The etch step *MoBr2 + *Br → MoBr3(g) (the Mo is an adatom, and takes Br from the terrace) on Mo(110) with 3.6 Br/nm² on the terrace (1.12 nm^2 surface supercell) was studied in RPBE//r2SCAN+rVV10 (remark: not checked against measurements; other bonds change too), where its E_rxn to the adsorbed product state equals 0.61 eV.
Within optB88-vdW//PBE0-D3(BJ), the gas-phase reaction Co(Me-amd)2 → CoH(Me-amd) + CH3NC(CH3)NCH2 (Me-amd: N,N'-dimethylacetamidinate) (remark: not checked against measurements; a ground state's spin is unsure) is found to have a ΔH_rxn at 298 K of 249.6 kJ mol⁻¹.
The band of the antisymmetric Mo-F stretch of F bonded to Mo (mixed with the Mo-O stretch of OH bonded to Mo; bend of OH bonded to two Al; the higher in wavenumber of 2 such; one mode per cell) at the reacting site after the step O-MoF5* + H2O → O-MoF4(OH)* + HF (earlier: MoF6 binds at O-H and loses F as HF) on hydroxyl-terminated α-Al2O3(0001) (15.3 μ-OH/nm²) (supercell cross-section 1.4 nm²) was studied in PBEsol (remark: not checked against measurements; the product may have lower forms; less sure, as it couples to atoms that were held), where its per-cell infrared absorption intensity for light polarized normal to the surface equals 1.6 km/mol.
Within HSE06 at r2SCAN's lattice, C on Si's site next to Hf on Si's site in alpha-quartz SiO2 (P3221) (charge +1, C1 symmetry, local vibrational mode: the 2nd highest of 2) (remark: its lab check passed, but had no case like this) is found to have a harmonic frequency of 1518 cm^-1.
Within r2SCAN+rVV10, a substrate-free HfO2 film 4 cation layers thick, cut parallel to the (110) plane of the monoclinic P21/c crystal (unpassivated) (remark: not checked against measurements; the k-mesh can miss a band edge) is found to have a VBM depth below the mean vacuum level of the two faces of 6.23 eV, a mean of the top- and bottom-surface EAs of 1.85 eV and a calculated bandgap energy (counting any surface states) of 4.39 eV.
MgCp2 adsorbed on bare amorphous InGaZnO4 (molecular adsorption, coverage 0.86 nm⁻²) was studied in ωB97M-V//r2SCAN+rVV10 (remark: not checked against measurements; partly dissociated, with a bond stretched by over 18%; one small patch, and a learned potential made the glass; at best metastable, as a reacted form is lower in r2SCAN+rVV10), where its adsorption energy, negative when adsorption is favourable equals -2.70 eV.
Within rev-vdW-DF2, gaseous Hf(C6H10NO)2(NEt2)2 (C6H10NO has SMILES CN=C(C)C=C(C)[O-]) (from the crystal with space group C2/c, 2 formula units per primitive cell, hypothetical packing copied from the Zr analogue) is found to have a total dipole moment μ_tot of 5.00 D, a mean Hf-O bond length of 2.064 angstrom and a mean Hf-N bond length of 2.210 angstrom.
The reaction [C5H9O2]* + MoO2Cl2 → Cl* + [C5H9O2]MoO2Cl at a full inhibitor layer of pivalic acid (bound by tBuCOOH + NH2* → C5H9O2* + NH3; 3.4 per nm²) on a-Si3N4 with an areal density of 4.3 per nm² for NH2 and 4.3 per nm² for NH (simulation cell cross-section 1.16 nm²) was studied in HSE06-D3(BJ)//r2SCAN+rVV10 (remark: not checked against measurements; its edge-sharing tetrahedra may be unusually reactive; one patch of a glass that a learned potential made; the slab has a lower form), where its reaction energy from the separated reactants to the separated products equals 0.30 eV.
A Ga atom (bonded to 5 O; 3.56 Å from the defect) at interstitial H (charge -1; as H on metal; nearest metals In at 1.8 Å, In at 2.5 Å, In at 2.9 Å, Zn at 3.3 Å and Zn at 3.5 Å) in non-crystalline In–Ga–Zn oxide with [In]:[Ga]:[Zn] = 4:1:1 was studied in r²SCAN (remark: not checked against measurements; a learned potential made the glass; usually not the lowest form at this charge; includes a lasting rearrangement of the glass; without the cell's charged background, about 0.2 eV higher per unit of positive charge; with the core hole its sign may differ), where its initial-state gallium 1s core-electron binding energy minus its mean value in the film without defects equals -0.15 eV and its defect-induced initial-state shift in the Ga 1s binding energy of the same atom equals -0.10 eV.
Within PBE0-D3(BJ)//ωB97X-D3(BJ), gaseous Rh(dmae)2⁺ (singlet, cation of: bis(2-dimethylaminoethoxo)rhodium) is found to have an electronic energy difference (triplet minus singlet) of 0.03 eV.
(Be + Sb)-doped rutile TiO2 (8-f.u. cell, Ti sites substituted with 1 Be and 2 Sb) (most stable arrangement identified, P1 cell fully relaxed at 0 GPa) was studied in PBEsol (remark: not checked against measurements; the rutile cell is partly reconstructed), where its lowest non-acoustic phonon frequency at the gamma point (24-atom cell, LO-TO splitting omitted) equals 95 cm^-1 and its ω_max(Γ) (optical modes, 24-atom cell, no LO-TO splitting) equals 857 cm^-1.
Within r2SCAN+rVV10, Hf-doped wurtzite Zn0.67Mg0.33O with Hf on 4.17% of cation sites and charge-compensating vacancies on 4.17% of cation sites (stress-free, Zn28Mg16Hf2O48 SQS supercell, one configuration, monodomain) (remark: this method missed its lab check) is found to have a piezoelectric strain coefficient d33 of 44.9 pm/V, a piezoelectric strain coefficient d31 of -16.4 pm/V, a piezoelectric strain coefficient d15 of -8.3 pm/V and a clamped-film piezoelectric coefficient d33,f along c of 16.57 pm/V.
gaseous Ti(vinyl)Cl3 (name: trichloro(vinyl)titanium) was studied in ωB97M-V without VV10//ωB97X-D3(BJ), where its μ_tot equals 2.08 D.
Within RPBE, the coincidence interface of NiAl(110) with Si-terminated 3C-SiC(111) (near-coincidence 10:14 cell, rotated through 10.9°, SiC layer under 1.4% and -0.6% in-plane strain) (remark: not checked against measurements; an idealized interface) is found to have a work of cleavage in NiAl, interfacial layer retained at the interface of 2.84 J m⁻².
the encounter complex for gas-phase conversion of MoO2Br2 and Al(C2H5)3 into MoO2(C2H5)Br and Al(C2H5)2Br by ligand exchange (multiplicity = 1) was studied in ωB97X-D3(BJ), where its r_Al–Br (bond formed during the reaction) equals 5.07 angstrom and its Mayer bond order (MBO) of the Al–Br bond created during the reaction equals 0.00.
cyclo[CH2CH2CH2CH2CH2CH2CH2CH2]* on Cu(111) was studied in rev-vdW-DF2 (remark: this method missed its lab check), where its surface binding energy of the adsorbate, Eb (negative if bound) equals -0.62 eV and its reaction energy of formation from gaseous CH4 and gaseous H2 equals 4.85 eV.
Pt on V's site in VSi2 (P6222) was studied in r2SCAN + defect scattering theory (remark: not checked against measurements; only the initial slope, as a whole at.% may add far less), where its average residual resistivity per at.% over crystal directions, dilute limit equals 71.9 μΩ cm per at.%, its dilute-limit defect resistivity per at.% for current along a equals 87.3 μΩ cm per at.% and its dilute-limit defect resistivity per at.% for current along c equals 41.2 μΩ cm per at.%.
An In atom (bonded to 6 O; 3.49 Å from the defect) at interstitial H (charge -1; as a hydroxyl; nearest metals In at 2.6 Å, Zn at 2.6 Å, In at 2.6 Å, Zn at 2.7 Å and In at 2.9 Å) in amorphous oxide of In and Zn in the atomic ratio 1:1 was studied in r²SCAN (remark: not checked against measurements; a learned potential made the glass; it may ionize in a larger cell; metals trap two of the electrons, and in HSE06 such forms are almost never as stable as charge +1; without the cell's charged background, about 0.2 eV higher per unit of positive charge; with the core hole its sign may differ), where its initial-state indium 1s core-electron binding energy minus its mean value in the film without defects equals -0.09 eV and its defect-induced initial-state shift in the In 1s binding energy of the same atom equals 0.10 eV.
a HfO2/SiO2/Si(001) stack (interface 2, the first interface of SiO2 with HfO2) was studied in r²SCAN (remark: one small model of the interface; the same calculation in HSE06 missed its lab check), where its EV(a-SiO2) − EV(a-HfO2) equals -0.23 eV and its electron barrier height from the amorphous SiO2 CBM to the amorphous HfO2 CBM equals -1.69 eV.
The etch reaction ScF3(s) + HCl(g) → ScF2Cl(g) + HF(g) of bulk solid ScF3 (Pm-3m) was studied in RPBE//r2SCAN+rVV10 (remark: only r2SCAN+rVV10 has a lab check's verdict), where its overall reaction energy per removed atom equals 2.62 eV.
an isolated neutral Se–In atom pair (lowest state found, referenced to the free atoms) was studied in scalar-relativistic ωB97M-V (remark: not checked against measurements), where its interaction energy at a separation of 0.8 Å equals 499.5 eV, its interaction energy at a separation of 0.9 Å equals 304.8 eV, its interaction energy at a separation of 1 Å equals 187.4 eV, its interaction energy at a separation of 1.1 Å equals 117.5 eV, its interaction energy at a separation of 1.2 Å equals 74.98 eV and its interaction energy at a separation of 1.3 Å equals 48.25 eV.
Within r2SCAN+rVV10, aluminum cluster (n = 4) on a monolayer WS2 support (unreacted with the surface) (remark: this method missed its lab check) is found to have an energy of the heaped or upright form less the flat-lying form of 0.60 eV.
Within r2SCAN+rVV10, t-phase ZrO2 (space group P42/nmc) with 6.25 cation% Ti (epitaxially strained to the (001) plane of the polar phase at -1% biaxial strain, in its own lowest-energy orientation, single Zr30Ti2O64 SQS) (remark: not checked against measurements) is found to have a shortest lattice parameter of the pseudocubic cell of 4.990 angstrom, a pseudocubic lattice parameter bpc, with apc ≤ bpc ≤ cpc of 5.095 angstrom and a pseudocubic long-axis length of 5.212 angstrom.
Within r2SCAN+rVV10, the reaction Zr* + 4 F* + SiH4(g) → Zr vacancy + ZrHF3(g) + SiH3F(g) at a top Zr atom (originally bonded to already come out onto the surface, 6.4 Å from its site, and has 6 F) on fluorinated (-111) facet of m-ZrO2 carrying 18.0 F per square nanometre (restructured surface, 1.33 nm² supercell) (remark: this method missed its lab check on which materials etch; the surface has many rebuilt forms, and lower ones may exist; the surface is metastable, as it has a lower form) is found to have an overall reaction energy per removed atom of 3.62 eV.